Computed values

wurtzite GaN in P63mc, Mn on Ga's site next to S on N's site, charge +1, spin 2, about Cs symmetry, nucleus: Ga with 4 N at 1.93 to 1.96 Å, 2.95 Å from the atom with the most spin by PBEsol on HSE06 geometries (remark: the isotropic part lacks core polarization) -> isotropic ⁶⁹Ga hyperfine coupling a 17.2 MHz, axial ⁶⁹Ga hyperfine coupling b (A∥ = a + 2b) 1.12 MHz
β-Ga₂O₃ in C2/m, no. 12, Be–vacancy complex (Be_Ga–V_Ga), charge -1, spin 1/2, on the Ga site with 4 O at a mean 1.84 Å and the Ga site with 6 O at a mean 2.00 Å, about C1 symmetry, nucleus: Ga with 4 O at 1.80 to 1.97 Å, 2.78 Å from the atom with the most spin by DD-PBE0 on HSE06 geometries (remark: this charge is never the stable one; the ground state is unsure; the isotropic part lacks core polarization) -> isotropic ⁶⁹Ga hyperfine coupling a -42.1 MHz, axial ⁶⁹Ga hyperfine coupling b (A∥ = a + 2b) 1.77 MHz